Calculated properties

rev-vdW-DF2//r2SCAN+rVV10 run on 4H-SiC(0001) with all other sites capped by H, reaction CH3* → CH3(g) (desorption of a radical) at a surface Si atom, a neighbouring Si bears H, 0.98 nm² cell (remark: not checked against measurements) finished: ΔE_des = 3.86 eV
rev-vdW-DF2//r2SCAN+rVV10 run on otherwise clean GaAs(111)A-2×2, reaction H* → H(g) (desorption of a radical) at a surface Ga atom, a neighbouring As bears nothing, 1.66 nm² cell (remark: not checked against measurements) finished: ΔE_des = 1.95 eV